radium cobalt fluoride (RaCoF$_6$) [P$\bar{1}$] / r2SCAN+U / net magnetic moment μ 0.00 μ_B/atom
NiSO3·6H2O [R3] / r2SCAN+U+rVV10 / net magnetic moment μ 0.09 μ_B/atom
lanthanum cobalt silicide (LaCoSi) [P2$_1$/c] / r2SCAN / net magnetic moment μ 0.00 μ_B/atom
RbNiSe$_2$O$_8$ [R$\bar{3}$] / r2SCAN+U / net magnetic moment μ 0.00 μ_B/atom